| crystal | space group | theory | phonon contribution to the Helmholtz free energy (T = 50 K) [meV per atom] | phonon contribution to the Helmholtz free energy (T = 100 K) [meV per atom] | phonon contribution to the Helmholtz free energy (T = 200 K) [meV per atom] | phonon contribution to the Helmholtz free energy (T = 298 K) [meV per atom] | phonon contribution to the Helmholtz free energy (T = 600 K) [meV per atom] | phonon contribution to the Helmholtz free energy (T = 1000 K) [meV per atom] |
|---|---|---|---|---|---|---|---|---|
| GeIrP | Pmn21, No. 31 | r²SCAN | 44 | 42 | 29 | 7 | -102 | -305 |
| Mg2MnO6Sn | R3, No. 146 | r2SCAN+U | 75 | 74 | 69 | 57 | -14 | -163 |